{"formula": "monoclinic In2AlAs3", "sg": "No. 6", "case": "+2.4% uniaxial strain along [100]", "xc": "DFT (r2SCAN)", "longest In bond length in the first coordination shell [angstrom]": 2.679, "avg. transverse strain ε_T [%]": -0.610}
{"formula": "hexagonal Zr2CrN", "sg": "No. 194", "xc": "MACE-MPA-0 (machine-learned potential)", "c44 [GPa]": 29.91}